First-principles data

* Mn3Fe5B4 (space group No. 65): DFT-r2SCAN average volume per atom 9.3 A^3/atom
* CoSiTe4 (space group No. 4): r²SCAN+rVV10 magnetic moment per atom 0.00 μB/atom
* Ba2MoO4 (space group I4/mmm): DFT-r2SCAN magnetic moment per atom 0.00 μB/atom
* ZrCo4Ge2 (space group No. 136): DFT-PBEsol density 8.77 g/cm³, energy relative to competing phases 47 meV atom⁻¹, D(E_F) 0.99 per eV per atom
* dimolybdenum trioxide (Mo2O3) (space group No. 60): r²SCAN+U density 6.86 g/cm³, energy relative to competing phases 20 meV atom⁻¹
* NiCr2ZrO6 (space group No. 2): r²SCAN+U+rVV10 magnetic moment per atom 0.00 μB/atom
* TiP2 (space group C2/m), no spin: r²SCAN+rVV10 density 3.95 g/cm³, E_coh 4.73 eV per atom, D(E_F) 0.478 per eV per atom; vs expt.: TiP2 (phase not stated): density = 4.272 g/cm³ (X-ray)
* Fe5Al4 (space group No. 139): DFT-r2SCAN formation enthalpy -0.17 eV per atom
* K4Fe3AlO8 (space group No. 9): r²SCAN+U incompressibility 59 GPa
* AgSi2As3 (space group No. 9), without spin polarization: r²SCAN+rVV10 density 4.89 g/cm³, E_coh 3.67 eV per atom
* In7Ge3 (space group No. 147): DFT-PBEsol magnetic moment per atom 0.00 μB/atom
* InVI3 (space group Pnma): r²SCAN+U+rVV10 E(lowest non-altermagnetic order) − E(lowest altermagnetic order) -0.7 meV per magnetic atom
* HfMo4C5 (space group R-3m): DFT-r2SCAN incompressibility 334 GPa
* Cr2Mn (space group P-3m1): r²SCAN+rVV10 formation enthalpy 0.06 eV per atom
* Cu3Al (space group No. 5): r²SCAN+rVV10 average volume per atom 12.0 A^3/atom
* Bi2Ni2O5 (space group P-1): r²SCAN+U+rVV10 density 8.32 g/cm³, energy relative to competing phases 54 meV atom⁻¹